double perovskite Ca2CrSbO6
functional: MACE-MPA-0 (machine-learned potential)
G_VRH: 82.65 GPa
VRH-averaged elastic modulus E: 209.4 GPa
ν (Hill average): 0.267
isotropic aggregate VP: 7.313 km/s
aggregate shear-wave velocity VS: 4.125 km/s
elastic Debye temperature θD: 597.3 K

rhombohedral molybdenum bismuth fluoride MoBiF6 [R-3, no. 148]
functional: DFT (PBEsol)
G_VRH: 12.12 GPa
VRH-averaged elastic modulus E: 25.02 GPa
C11: 21.66 GPa
C12: -7.87 GPa
C13: 11.44 GPa
C33: 34.85 GPa

hexagonal intermetallic LaCoZn [P-62m, no. 189]
functional: SevenNet-l3i5 (machine-learned potential)
G_VRH: 20.07 GPa
VRH-averaged elastic modulus E: 55.16 GPa
C11: 91.85 GPa
C12: 56.00 GPa
C13: 66.01 GPa
C33: 101.8 GPa

Ta3NbC4 [Pm-3m]
functional: PET-OMAD-S (machine-learned potential)
G_VRH: 148.9 GPa
VRH-averaged elastic modulus E: 383.1 GPa
highest Gamma-point phonon wavenumber of the calculated cell: 624.6 1/cm
mixing energy relative to NbC and TaC in the Fm-3m structure: -2.995 meV/atom
ν (Hill average): 0.286
isotropic aggregate VP: 6.197 km/s

tetragonal intermetallic MnFe2Co9 [P4/mmm, no. 123]
functional: MEAM (force field)
G_VRH: 76.72 GPa
VRH-averaged elastic modulus E: 204.8 GPa
C11: 324.6 GPa
C12: 89.34 GPa
C13: 193.3 GPa
C33: 277.1 GPa

orthorhombic titanium niobium silicide Ti2NbSi6 [C222, no. 21]
functional: MACE-MPA-0 (machine-learned potential)
G_VRH: 128.0 GPa
VRH-averaged elastic modulus E: 314.0 GPa
ν (Hill average): 0.226
isotropic aggregate VP: 8.851 km/s
aggregate shear-wave velocity VS: 5.265 km/s
elastic Debye temperature θD: 715.6 K

orthorhombic intermetallic BaSr7Pd2Au6 [Fmm2, no. 42]
functional: MACE-MPA-0 (machine-learned potential)
G_VRH: 16.89 GPa
VRH-averaged elastic modulus E: 43.65 GPa
highest Gamma-point phonon wavenumber of the calculated cell: 115.2 1/cm
mixing energy relative to Sr4PdAu3 and Ba4PdAu3 in the Pmm2 structure: 2.817 meV/atom
ν (Hill average): 0.292
isotropic aggregate VP: 2.798 km/s

monoclinic BiSbSSe2 [Pm, no. 6]
functional: DFT-LDA
G_VRH: 29.15 GPa
VRH-averaged elastic modulus E: 72.53 GPa
highest Gamma-point phonon wavenumber of the calculated cell: 243.8 1/cm
ν (Hill average): 0.244

V2CrCo [P4/mmm]
functional: PET-OMat-S (machine-learned potential)
G_VRH: 69.68 GPa
VRH-averaged elastic modulus E: 187.4 GPa
C11: 308.8 GPa
C12: 157.3 GPa
C13: 139.1 GPa
C33: 325.7 GPa

trigonal thallium chromium vanadium iodide TlCrVI6 [P312, no. 149]
functional: MACE-MPA-0 (machine-learned potential)
G_VRH: 7.01 GPa
VRH-averaged elastic modulus E: 17.97 GPa
C11: 31.55 GPa
C12: 11.83 GPa
C13: 9.50 GPa
C33: 12.94 GPa

tetragonal intermetallic TiV2 [I4/mmm, no. 139]
functional: MEAM (force field)
remark: doubtful: it relaxed to a cell whose proportions differ from the given one's by over 8%
G_VRH: 91.89 GPa
VRH-averaged elastic modulus E: 230.8 GPa
C11: 307.3 GPa
C12: 39.42 GPa
C13: 115.2 GPa
C33: 267.8 GPa

hexagonal intermetallic Rh3Cu [P-6m2, no. 187]
functional: PET-MAD-S 1.6 (machine-learned potential)
G_VRH: 94.54 GPa
VRH-averaged elastic modulus E: 248.4 GPa
C11: 378.8 GPa
C12: 155.6 GPa
C13: 142.0 GPa
C33: 367.6 GPa

LaSc2AlO6 [R3]
functional: SevenNet-l3i5+D3(BJ) (machine-learned potential)
G_VRH: 79.07 GPa
VRH-averaged elastic modulus E: 204.7 GPa
C11: 310.1 GPa
C12: 131.8 GPa
C13: 97.97 GPa
C33: 238.8 GPa

Mn3Fe2Co2 [R3m]
functional: MACE-MPA-0 (machine-learned potential)
G_VRH: 85.47 GPa
VRH-averaged elastic modulus E: 212.8 GPa
C11: 286.1 GPa
C12: 79.78 GPa
C13: 51.21 GPa
C33: 312.9 GPa

orthorhombic intermetallic Pt4Pd5Zn [Pmmm, no. 47]
functional: PET-MAD-S 1.6 (machine-learned potential)
G_VRH: 39.46 GPa
VRH-averaged elastic modulus E: 110.5 GPa
ν (Hill average): 0.401
isotropic aggregate VP: 3.944 km/s
aggregate shear-wave velocity VS: 1.605 km/s
elastic Debye temperature θD: 219.7 K

tetragonal intermetallic BaCa3Pd [I4mm, no. 107]
functional: PET-OMat-S (machine-learned potential)
G_VRH: 10.31 GPa
VRH-averaged elastic modulus E: 25.86 GPa
C11: 40.14 GPa
C12: 12.27 GPa
C13: 8.80 GPa
C33: 23.62 GPa